Computed values

When the gas-phase ligand exchange ReF6 + SiH(CH3)3 → ReHF5 + SiF(CH3)3 is calculated with transition-state theory with Eckart tunneling on PBE0-D3(BJ)//ωB97X-D3(BJ) (remark: not checked against measurements; part of the path wasn't followed, so the barrier may be higher; strong spin-orbit coupling is left out), the common logarithm of the high-pressure limiting rate coefficient in cm³ molecule⁻¹ s⁻¹ at 100 °C is -19.9, the common logarithm of the high-pressure limiting rate coefficient in cm³ molecule⁻¹ s⁻¹ at 200 °C is -18.8, the common logarithm of the high-pressure limiting rate coefficient in cm³ molecule⁻¹ s⁻¹ at 300 °C is -18.1 and the common logarithm of the high-pressure limiting rate coefficient in cm³ molecule⁻¹ s⁻¹ at 400 °C is -17.6.
We ran r²SCAN on an O atom (bonded to 3 In and 1 Zn; 2.78 Å from the defect) at an O vacancy holding one H (charge +1; as H on metal; the missing O was bonded to 3 In; nearest metals In at 2.0 Å, In at 2.3 Å, In at 2.3 Å, Zn at 3.0 Å and In at 3.4 Å) in amorphous In-Zn-O with In:Zn = 5:1 (remark: such values missed their lab check; a learned potential made the glass) and found that its nuclear quadrupole coupling constant C_Q of ¹⁷O is 3.12 MHz and its electric-field-gradient (EFG) asymmetry η is 0.41.
We ran PBEsol on HSE06 geometries on Sn_Si–Al_Si in α-quartz SiO2 (P3221) (charge +1, spin 1, about C1 symmetry, nucleus: Si with 4 O at 1.59 to 1.68 Å, 4.39 Å from the atom with the most spin) (remark: HSE06, which gave the structure, may spread the hole too far; the isotropic part lacks core polarization) and found that its isotropic hyperfine interaction with the ²⁹Si nucleus is 10.4 MHz and its anisotropic ²⁹Si hyperfine constant b (A∥ = a + 2b) is -0.24 MHz.
When the Rh_Ga defect in zincblende GaP (F-43m) (net spin 0 μB at charge +2 and 1 μB at charge +1) is calculated with HSE, the ε(2+/1+) − Ev is 0.07 eV and the Ec − ε(2+/1+) is 2.19 eV.
We ran HSE06 on r2SCAN geometries on a Ga atom (bonded to 4 O; 3.81 Å from the defect) at interstitial H (charge +1; as a hydroxyl; nearest metals Ga at 2.4 Å, In at 2.5 Å, Ga at 2.5 Å, Ga at 2.8 Å and Ga at 3.0 Å) in a-InGaZnO (In:Ga:Zn = 2:3:1) (remark: such values missed their lab check; a learned potential made the glass; includes a lasting rearrangement of the glass) and found that its ⁷¹Ga C_Q is -12.8 MHz.
When an intermediate of the gas-phase oxidative addition Ir(C2H4)Cp + CH4 → IrH(C2H4)(CH3)Cp (singlet, with both the old and the new bonds) is calculated with r2SCAN-D4//ωB97X-D3(BJ) (remark: not checked against measurements), the ΔH(298 K) relative to separated reactants is -29.2 kJ mol⁻¹.
We ran r2SCAN+rVV10 on rescaled rev-vdW-DF2 geometries on subsurface H interstitial at the Al-terminated NiAl(100) surface (the most weakly bound atom of an adsorbed layer of 10.6 H atoms/nm² (7 per cell), with the others left on the surface, most stable site up to 2.15 Å deep) (remark: the same calculation in rev-vdW-DF2 missed its lab check on pure metals) and found that its E_rel with respect to H_ads is 0.59 eV.
We ran GGA-PBEsol on Vac_Sn–Nb_Sn in cassiterite (SnO2) (in the lowest form on its migration path) (remark: not checked against measurements) and found that its lowest principal value of the defect elastic dipole, q = -3, Fermi energy at the valence-band maximum (expansion positive) is 3.4 eV, its elastic dipole tensor, middle principal component, q = -3, EF at VBM, positive if the defect expands the lattice is 9.0 eV and its largest principal value of the elastic dipole tensor in charge state -3 with the Fermi level at the VBM (positive for lattice expansion) is 9.8 eV.
When gallium oxide (Ga2O3) (R-3c) (corundum-type structure, in tension along [2-1-10], other stresses relaxed) is calculated with r²SCAN (remark: past the first instability in r2SCAN), the length of the most stretched Ga–O bond at 11.6% tensile strain is 2.355 Å, the length of the most stretched Ga–O bond at 12.1% tensile strain is 2.378 Å, the length of the most stretched Ga–O bond at 12.5% tensile strain is 2.408 Å, the length of the most stretched Ga–O bond at 13.1% tensile strain is 2.462 Å, the length of the most stretched Ga–O bond at 13.8% tensile strain is 2.536 Å and the length of the most stretched Ga–O bond at 15% tensile strain is 2.660 Å.
We ran RPBE//rev-vdW-DF2 on Nb(CH3)3Cl2* → Nb(CH2)(CH3)2Cl2* + H* on Si-terminated NbSi2(10-12) with 9.8 H nm⁻² preadsorbed (1.53 nm² cell) (remark: the surface itself rearranges; the layer rearranges into a higher form than its reference, and a lower one may exist) and found that its transition-state energy relative to the gas-phase reactant is 1.75 eV and its transition-state destabilisation relative to the clean surface, both energies referenced to the gas (positive = less stable) is 0.83 eV.
We ran HSE on Mg on Si's site next to Mg on Si's site in 4H-SiC (P63mc) (on the quasi-cubic site of Si and the quasi-cubic site of Si, net spin 2 μB at charge -2 and 1 μB at charge -3) (remark: the spin is unsure; the pair isn't bound at some charges) and found that its configuration-coordinate difference ΔQ between the q = -2 and q = -3 equilibrium geometries is 0.73 amu^½ Å and its largest atomic displacement between the -2 and -3 charge states is 0.06 Å.
When an N atom (in C16H41HfN4; bonded to 2 C and Hf; one of 3 alike) of reacted Hf(NEt2)4 (turned into C16H41HfN4 (with H from the slab, on O)) on Si(100)-(2×1) with one OH and one H coadsorbed on each dimer in a non-alternating arrangement along the row (coverage 0.42 per nm²) is calculated with HSE06 ΔSCF on r2SCAN+rVV10 geometries (remark: its lab check passed, but had no case like this; the surface is metastable, as it has a lower form; other products may be lower), the N 1s core ionization energy (relative to the vacuum level of the surface with no adsorbate, calibrated using one experimental peak) is 402.09 eV.
When a Ga atom (neighbours O at 1.83, 1.86, 1.91 and 1.93 Å; nearest metal Ga at 2.72 Å; 2.26 Å from the defect) at an O vacancy (charge +2; the missing O was bonded to 3 Ga; nearest metals Ga at 1.8 Å, Ga at 2.3 Å, Ga at 2.4 Å, Ga at 2.5 Å and In at 3.5 Å) in amorphous In-Ga-O with In:Ga = 1:5 is calculated with LAK on r2SCAN geometries (remark: such values missed their lab check; a learned potential made the glass), the ⁷¹Ga C_Q is 32.7 MHz and the electric-field-gradient (EFG) asymmetry η is 0.39.
We ran TASK on a Ga vacancy decorated with H near the interface of a Si3N4 overlayer on the polar faces of Al0.25Ga0.75N (3.2 Å into the Al0.25Ga0.75N from interface 1, the metal face, (0001), of Al0.25Ga0.75N against Si3N4) (remark: one site in one model; a broken-symmetry spin state; the same calculation in HSE06 missed its lab check) and found that its thermodynamic charge transition level ε(+1/0) referenced to the Al0.25Ga0.75N valence band maximum is 0.28 eV.
When a surface O atom (bonded to H and Zn, and to Sn of the adsorbate; donating an H bond to O; 0.5 Å above the adsorbate-free surface's top heavy atom) beside the adsorbed product of the step O-Sn(NMe2)3* + H2O → O-Sn(NMe2)2(OH)* + HNMe2 (earlier: Sn(NMe2)4 binds at O-H and loses NMe2 as HNMe2) on hydroxylated wz-ZnO(0001) (5.6 μ-OH nm⁻²) (coverage 0.92 per nm²) is calculated with r2SCAN ΔSCF on r2SCAN+rVV10 geometries (remark: its lab check passed, but had no case like this; the slab has an unscreened polarization field; the product may have lower forms), the final-state contribution to the O 1s core-level shift relative to the substrate peak is 0.86 eV.
When the Ta_i defect in gallium aluminum phosphide (Ga3AlP4) (P-43m) (an ordered alloy) is calculated with G0W0 from r2SCAN + r2SCAN relaxation energies (remark: a lower state may be missing; spin-orbit coupling matters here, and is left out; less sure for a partly filled d or f shell; not converged with the cell's size; not checked against measurements), the ε(0/1-) − Ev is 2.13 eV.
We ran RPBE on rescaled rev-vdW-DF2 geometries on In substituting for one Ni atom in the outermost layer of the ferromagnetic Ni(100) surface (remark: the same calculation in rev-vdW-DF2 missed its lab check on pure metals) and found that its E_f(In_Ni) vs. InH3(g) − 3/2 H2(g) and FM solid Ni is -2.94 eV and its segregation energy ΔE_seg referenced to a like site 5.2 Å beneath the surface (negative values favour this site) is -1.55 eV.
We ran HSE06 on r2SCAN+rVV10 geometries on P42/nmc-phase ZrO2 whose cation sites are 3.12% Al and whose anion sites are 1.56% Cl (stress-free, one quasi-random Zr31AlO63Cl cell) (remark: not checked against measurements) and found that its highest occupied level relative to that of the polar Pca2_1 phase, aligned at the anions is -0.02 eV and its conduction band edge relative to that of the polar Pca21 phase, with levels aligned at the anions is 0.03 eV.
When H2O2* → OOH* + H* on Ir(111) already carrying 2.9 × 10¹⁴ CH2CHCH2/cm² (1.03 nm² cell) is calculated with optB88-vdW//rev-vdW-DF2 (remark: not checked against measurements; an adsorbed state may be short-lived), the reaction energy with each species adsorbed separately is -0.16 eV.
We ran r2SCAN with semicore states on an O atom (bonded to 2 In and 2 Zn at 1.85 to 2.18 Å) in amorphous In-Zn oxide (In:Zn = 1:2) (defect-free, quenched sample 7) (remark: such values missed their lab check; a learned potential made the glass) and found that its nuclear quadrupole coupling constant C_Q of ¹⁷O is -2.15 MHz.
When the reaction Ti(CH3)2Cp2* → Ti(CH2)(CH3)Cp2* + H* on Si-terminated C54-TiSi2(111) precovered with 13.2 H per nm² (1.82 nm² cell) is calculated with r2SCAN+rVV10//rev-vdW-DF2 (remark: the same calculation in rev-vdW-DF2 missed its lab check on clean surfaces' barriers; the surface itself rearranges; the layer rearranges into a lower form than its reference; the layer has a lower arrangement that the search missed; the barrier may be too high, as the path starts above the reactants' lowest state; counts from the reactant's rearranged layer; the top may be too high, as its layer is in a higher form than the reactant's; the search may have missed a lower arrangement of the layer; may include a further rebuilding of the surface; only an estimate, as no saddle converged), the activation energy from the adsorbed reactant is 2.13 eV.
When an O atom (bonded to 1 In and 3 Zn at 1.93 to 2.11 Å) (the higher in coupling of 2 such) in amorphous In-Zn-O with In:Zn = 1:1 (defect-free, quenched sample 5) is calculated with LAK on r2SCAN geometries (remark: such values missed their lab check; a learned potential made the glass), the nuclear quadrupole coupling constant C_Q of ¹⁷O is -1.40 MHz.
We ran r2SCAN + transition-state theory on hydrogen interstitial (H_i) in amorphous In-Ga oxide with In:Ga = 1:2 (180-atom sample no. 2) (remark: a learned potential made the glass; the activation energy is too high, to judge by measurements) and found that its log10 D (cm²/s) at 100 °C, EF at the CBM, with trapping in charge state -1 is -17.7, its log10 D (cm²/s) at 200 °C, EF at the CBM, with trapping in charge state -1 is -14.3, its log10 D (cm²/s) at 300 °C, EF at the CBM, with trapping in charge state -1 is -12.1 and its log10 D (cm²/s) at 400 °C, EF at the CBM, with trapping in charge state -1 is -10.5.
We ran r2SCAN-D4//ωB97X-D3(BJ) on the reactant complex of the gas-phase abstraction Ru(dmbd)(CO)3 + F → Ru(CH3C(CH2)C(CH2)CH2)(CO)3 + HF (doublet; dmbd: 2,3-dimethylbutadiene) (remark: not checked against measurements) and found that its ΔH(298 K) relative to separated reactants is -210.6 kJ mol⁻¹.